First-principles data

- CH3OH(ads) → CH3O(ads) + H(ads) on Ru(10-15) at a PhEt precoverage of 1.8 nm⁻², 1.69 nm² cell, PhEt: ethylbenzene: rev-vdW-DF2 (remark: this method missed its lab check on clean surfaces' barriers; any barrier to entering the layer is left out) energy of the transition state relative to the gas-phase reactant -0.31 eV